First-principles data

We ran HSE on Mg substituting for Mn in PtMn (P4/mmm) (1 in 16) and found that its substitution energy is -0.23 eV.

When Ge substituting for Al (GeAl) in AlSi2O6 (C222, #21) (1 in 4) is calculated with r²SCAN (remark: doubtful), the substitution energy is 1.53 eV.

When Cd substituting for In (CdIn) (6-fold site) in SrIn5 (F-43m, #216) (1 in 20) is calculated with HSE (remark: doubtful), the substitution energy is 0.01 eV.

We ran HSE on Pb substituting for Mn (PbMn) (site 2 of 2) in CrMn3S6 (R-3, #148) (1 in 9) and found that its substitution energy is 2.00 eV.